Calculated properties

Calculations on Tc on Mg's site in MgO (Fm-3m) (charge +2, spin 3/2, about Oh symmetry, nucleus: Mg with 6 O at 2.05 to 2.15 Å, 3.04 Å from the atom with the most spin, mean of 12 alike) with DD-PBE0 on HSE06 geometries (remark: the isotropic part lacks core polarization) yield an A_iso(²⁵Mg) of -0.49 MHz and a ²⁵Mg axial hyperfine parameter b (A∥ = a + 2b) of -0.17 MHz.